Calculations on the F vacancy in CaSrNF [R3m] (in the growth limit that most favours this defect) with r²SCAN with HSE06 band edges yield a formation energy in the 0 charge state with the Fermi level at the valence band maximum of 0.30 eV.

With r²SCAN with HSE06 band edges, we obtain for Mg on Ba's site in Ba2Mg(BO3)2 [R-3m] (in the growth that favours it most) a formation energy in the +1 charge state with the Fermi level at the valence band maximum of 1.04 eV and a formation energy in the 0 charge state with the Fermi level at the valence band maximum of 1.95 eV.

Calculations on O on N's site in SrBe2N2 [I4/mcm] (in the growth that favours it most) with r²SCAN with HSE06 band edges (remark: further charges may be stable) yield a formation energy in the 0 charge state with the Fermi level at the valence band maximum of 1.08 eV.

Calculations on interstitial O in CaSeO₄ [I4₁/a] (at the chemical potentials of the host's decomposition phases) with r²SCAN with HSE06 band edges yield a formation energy in the +2 charge state with the Fermi level at the valence band maximum of -0.12 eV.

Calculations on a La atom occupying a Ba lattice site in BaSb₂F₁₂ [P1̄] (in the growth limit that most favours this defect) with r²SCAN+rVV10 with HSE06 band edges yield a formation energy in the +1 charge state with the Fermi level at the valence band maximum of -4.16 eV and a formation energy in the -1 charge state with the Fermi level at the valence band maximum of 7.06 eV.

Calculations on S on F's site in NaY(PO4)F [C2/m] (in the growth that favours it most) with r²SCAN with HSE06 band edges (remark: further charges may be stable) yield a formation energy in the +1 charge state with the Fermi level at the valence band maximum of 0.20 eV.

Calculations on a F atom occupying an O lattice site in ZnBa₃ON₂ [P4/mmm] (in the growth limit that most favours this defect) with r²SCAN with HSE06 band edges (remark: further charges may be stable) yield a formation energy in the +1 charge state with the Fermi level at the valence band maximum of -0.90 eV and a formation energy in the 0 charge state with the Fermi level at the valence band maximum of 0.39 eV.

With r²SCAN with HSE06 band edges, we obtain for Ni on Zn's site in ZnSb2O4 [P42/mbc] (in the growth that favours it most) a formation energy in the +2 charge state with the Fermi level at the valence band maximum of -0.64 eV, a formation energy in the +1 charge state with the Fermi level at the valence band maximum of -0.88 eV and a formation energy in the 0 charge state with the Fermi level at the valence band maximum of 0.04 eV.

Calculations on a Ge atom occupying a B lattice site in β-CaB₄O₇ (4b (0.12 0.67 0.49), allowed μ_i giving the lowest defect E_form) with r²SCAN with HSE06 band edges yield a formation energy in the +1 charge state with the Fermi level at the valence band maximum of -1.32 eV.

Calculations on a Ni atom occupying a Nb lattice site in fergusonite NbLuO₄ (in the growth limit that most favours this defect) with r²SCAN with HSE06 band edges (remark: further charges may be stable) yield a formation energy in the +3 charge state with the Fermi level at the valence band maximum of 0.84 eV, a formation energy in the +2 charge state with the Fermi level at the valence band maximum of 0.94 eV, a formation energy in the +1 charge state with the Fermi level at the valence band maximum of 2.33 eV, a formation energy in the 0 charge state with the Fermi level at the valence band maximum of 3.63 eV, a formation energy in the -1 charge state with the Fermi level at the valence band maximum of 5.00 eV and a formation energy in the -2 charge state with the Fermi level at the valence band maximum of 6.83 eV.

With r²SCAN with HSE06 band edges, we obtain for an O atom occupying a F lattice site in Bi₄AgF₁₃ [I4̄] (Wyckoff 2c, x = 0, y = 0.5, z = 0.25, in the chemical potential limit that most favors the defect) (remark: further charges may be stable) a formation energy in the 0 charge state with the Fermi level at the valence band maximum of 1.51 eV.

With r²SCAN with HSE06 band edges, we obtain for a Mn atom occupying a Mg lattice site in MgSiP₂ [Pna2₁] (in the growth limit that most favours this defect) (remark: further charges may be stable) a formation energy in the +2 charge state with the Fermi level at the valence band maximum of 0.75 eV and a formation energy in the 0 charge state with the Fermi level at the valence band maximum of 0.19 eV.

With r²SCAN with HSE06 band edges, we obtain for Cl on O's site in Bi3Ga5O12 [Ia-3d] (in the growth that favours it most) a formation energy in the +1 charge state with the Fermi level at the valence band maximum of 0.59 eV.

Calculations on a Ni atom occupying a W lattice site in WCaSr₂O₆ [P2₁/c] (in the growth limit that most favours this defect) with r²SCAN with HSE06 band edges (remark: further charges may be stable) yield a formation energy in the +1 charge state with the Fermi level at the valence band maximum of 1.60 eV, a formation energy in the 0 charge state with the Fermi level at the valence band maximum of 2.87 eV, a formation energy in the -1 charge state with the Fermi level at the valence band maximum of 4.08 eV, a formation energy in the -2 charge state with the Fermi level at the valence band maximum of 5.79 eV, a formation energy in the -3 charge state with the Fermi level at the valence band maximum of 9.58 eV and a formation energy in the -4 charge state with the Fermi level at the valence band maximum of 13.74 eV.

Calculations on a Cl atom occupying an O lattice site in NbInO₄ [C2/m] (Wyckoff 4i, x = 0.13, y = 0, z = 0.99, growth conditions giving the defect its lowest formation energy) with r²SCAN with HSE06 band edges (remark: further charges may be stable) yield a formation energy in the +1 charge state with the Fermi level at the valence band maximum of -2.13 eV and a formation energy in the 0 charge state with the Fermi level at the valence band maximum of 1.86 eV.

With r²SCAN with HSE06 band edges, we obtain for a Si atom occupying a vanadium lattice site in VScO₄ [Cmcm] (in the growth limit that most favours this defect) (remark: further charges may be stable) a formation energy in the 0 charge state with the Fermi level at the valence band maximum of 2.33 eV and a formation energy in the -1 charge state with the Fermi level at the valence band maximum of 3.71 eV.

Calculations on interstitial Sn in Lu2Sn2O7 [Fd-3m] (in the growth that favours it most) with r²SCAN with HSE06 band edges (remark: further charges may be stable) yield a formation energy in the +3 charge state with the Fermi level at the valence band maximum of -2.40 eV and a formation energy in the +2 charge state with the Fermi level at the valence band maximum of -0.31 eV.

Calculations on a Gd atom occupying a Zn lattice site in ZnMgO₂ [R3̄m] (in the growth limit that most favours this defect) with r²SCAN with HSE06 band edges yield a formation energy in the +1 charge state with the Fermi level at the valence band maximum of -1.58 eV and a formation energy in the 0 charge state with the Fermi level at the valence band maximum of 2.87 eV.

Calculations on interstitial Sr in SrSiN₂ [P2₁/c] (in the growth limit that most favours this defect) with r²SCAN with HSE06 band edges (remark: further charges may be stable) yield a formation energy in the +2 charge state with the Fermi level at the valence band maximum of 0.61 eV.

Calculations on a Nb atom occupying a Ti lattice site in Ti₃Bi₆TeO₁₈ [P1] (1a site (0.36, 0.04, 0.78), most favorable growth conditions for the defect) with r²SCAN with HSE06 band edges (remark: further charges may be stable) yield a formation energy in the +1 charge state with the Fermi level at the valence band maximum of -1.95 eV.

With r²SCAN with HSE06 band edges, we obtain for antisite Ag on the Bi sublattice in beta-BiAgSe₂ (in the growth limit that most favours this defect) (remark: further charges may be stable) a formation energy in the 0 charge state with the Fermi level at the valence band maximum of 0.94 eV, a formation energy in the -1 charge state with the Fermi level at the valence band maximum of 0.94 eV and a formation energy in the -2 charge state with the Fermi level at the valence band maximum of 0.95 eV.

With r²SCAN with HSE06 band edges, we obtain for a C atom occupying an O lattice site in Ti₄BaO₉ [Pmmn] (2b (0.25 0.75 0.16), allowed μ_i giving the lowest defect E_form) (remark: further charges may be stable) a formation energy in the +1 charge state with the Fermi level at the valence band maximum of 0.99 eV.

Calculations on a Cl atom occupying an O lattice site in Ca₃B₂O₆ [R3̄c] (in the growth limit that most favours this defect) with r²SCAN with HSE06 band edges yield a formation energy in the +1 charge state with the Fermi level at the valence band maximum of -0.82 eV.

With r²SCAN with HSE06 band edges, we obtain for antisite W on the La sublattice in W₂LaRbO₈ [C2/m] (in the growth limit that most favours this defect) a formation energy in the +3 charge state with the Fermi level at the valence band maximum of -6.36 eV, a formation energy in the +2 charge state with the Fermi level at the valence band maximum of -3.30 eV, a formation energy in the +1 charge state with the Fermi level at the valence band maximum of 0.19 eV, a formation energy in the 0 charge state with the Fermi level at the valence band maximum of 4.13 eV, a formation energy in the -1 charge state with the Fermi level at the valence band maximum of 8.74 eV and a formation energy in the -2 charge state with the Fermi level at the valence band maximum of 12.69 eV.

Calculations on the Sb vacancy in double perovskite YBa₂SbO₆ (in the growth limit that most favours this defect) with r²SCAN with HSE06 band edges yield a formation energy in the +3 charge state with the Fermi level at the valence band maximum of 2.82 eV, a formation energy in the +2 charge state with the Fermi level at the valence band maximum of 4.10 eV, a formation energy in the 0 charge state with the Fermi level at the valence band maximum of 7.28 eV and a formation energy in the -1 charge state with the Fermi level at the valence band maximum of 8.91 eV.

With r²SCAN with HSE06 band edges, we obtain for a Cl atom occupying an O lattice site in BaZnCO₃F₂ [P6₃/m] (in the growth limit that most favours this defect) (remark: further charges may be stable) a formation energy in the +1 charge state with the Fermi level at the valence band maximum of -0.38 eV.

Calculations on La on Ba's site in BaSr4Au2O8 [I4/mmm] (in the growth that favours it most) with r²SCAN with HSE06 band edges (remark: further charges may be stable) yield a formation energy in the +1 charge state with the Fermi level at the valence band maximum of -0.79 eV and a formation energy in the -1 charge state with the Fermi level at the valence band maximum of 4.58 eV.

Calculations on interstitial Ba in BaTi5O11 [P21/c] (in the growth that favours it most) with r²SCAN with HSE06 band edges yield a formation energy in the +2 charge state with the Fermi level at the valence band maximum of -2.01 eV and a formation energy in the +1 charge state with the Fermi level at the valence band maximum of 1.76 eV.

With r²SCAN with HSE06 band edges, we obtain for antisite N on the F sublattice in Sr₂BN₂F [Pnma] (in the growth limit that most favours this defect) (remark: further charges may be stable) a formation energy in the +3 charge state with the Fermi level at the valence band maximum of 1.17 eV.

With r²SCAN with HSE06 band edges, we obtain for a F atom occupying a Se lattice site in Sr₂Sb₂O₂Se₃ [C2/m] (Wyckoff 4i, x = 0.37, y = 0, z = 0.3, growth conditions giving the defect its lowest formation energy) (remark: further charges may be stable; By its imaginary polar vibration the perfect crystal would distort at 0 K, and these numbers are for the undistorted form) a formation energy in the +1 charge state with the Fermi level at the valence band maximum of 0.66 eV.

With r²SCAN with HSE06 band edges, we obtain for Ti on Ta's site in M-YTaO4 [C2/c] (in the growth that favours it most) a formation energy in the +2 charge state with the Fermi level at the valence band maximum of 0.04 eV.

With r²SCAN with HSE06 band edges, we obtain for a Ni atom occupying an In lattice site in In₂BaO₄ [P2₁/m] (2e site, x = 0.84, y = 0.25, z = 0.89, in the growth limit that most favours the defect) a formation energy in the +3 charge state with the Fermi level at the valence band maximum of -0.58 eV.